First-principles data

| crystal | case | functional | result |
|---|---|---|---|
| isolated neutral B–Pb atom pair | putative electronic ground state | scalar-relativistic r²SCAN | highest occupied molecular orbital energy at a separation of 0.5 Å -6.60 eV; highest occupied molecular orbital energy at a separation of 0.6 Å -5.64 eV; highest occupied molecular orbital energy at a separation of 0.7 Å -5.59 eV; highest occupied molecular orbital energy at a separation of 0.8 Å -5.72 eV; highest occupied molecular orbital energy at a separation of 0.9 Å -5.86 eV; highest occupied molecular orbital energy at a separation of 1 Å -5.96 eV |
| an isolated pair of neutral H and Ir atoms | lowest electronic state found | scalar-relativistic r²SCAN | highest occupied molecular orbital energy at a separation of 0.07 Å -5.81 eV; highest occupied molecular orbital energy at a separation of 0.1 Å -5.86 eV; highest occupied molecular orbital energy at a separation of 0.125 Å -5.87 eV; highest occupied molecular orbital energy at a separation of 0.15 Å -5.86 eV; highest occupied molecular orbital energy at a separation of 0.2 Å -5.85 eV; highest occupied molecular orbital energy at a separation of 0.25 Å -5.85 eV |